First-principles data

When Sc2S (space group P4/nmm) is calculated with r2SCAN, the Fermi velocity (RMS average) is 3.79 10⁵ m/s, the plasma frequency for light polarized along a is 3.16 eV, the plasma frequency along the b axis is 3.16 eV and the ħω_p,c is 2.12 eV.
When Pd4Cu5Al (space group P-1) is calculated with r2SCAN, the Fermi velocity (RMS average) is 8.20 10⁵ m/s, the plasma frequency for light polarized along a is 6.31 eV, the plasma frequency along the b axis is 6.10 eV and the ħω_p,c is 5.44 eV.
We ran r2SCAN on Sc2SbTe (space group P-6m2) and found that its Fermi velocity (RMS average) is 4.74 10⁵ m/s, its plasma frequency for light polarized along a is 2.95 eV, its plasma frequency along the b axis is 2.95 eV and its ħω_p,c is 3.73 eV.
We ran r2SCAN on spinel nickel cobalt sulfide and found that its Fermi velocity (RMS average) is 3.12 10⁵ m/s, its plasma frequency for light polarized along a is 2.75 eV, its plasma frequency along the b axis is 2.75 eV and its ħω_p,c is 2.75 eV.
When Pt3Au2 (space group No. 166) is calculated with r2SCAN, the Fermi velocity (RMS average) is 5.03 10⁵ m/s, the plasma frequency for light polarized along a is 6.59 eV, the plasma frequency along the b axis is 6.59 eV and the ħω_p,c is 5.29 eV.
When MoOs3 (space group No. 194) is calculated with r2SCAN, the Fermi velocity (RMS average) is 5.39 10⁵ m/s, the plasma frequency for light polarized along a is 5.25 eV, the plasma frequency along the b axis is 5.25 eV and the ħω_p,c is 8.27 eV.
When RuBe4 (space group No. 63) is calculated with r2SCAN, the Fermi velocity (RMS average) is 6.58 10⁵ m/s, the plasma frequency for light polarized along a is 6.38 eV, the plasma frequency along the b axis is 4.45 eV and the ħω_p,c is 6.16 eV.
When Au3Cd (space group No. 221) is calculated with r2SCAN, the Fermi velocity (RMS average) is 13.17 10⁵ m/s, the plasma frequency for light polarized along a is 8.56 eV, the plasma frequency along the b axis is 8.56 eV and the ħω_p,c is 8.56 eV.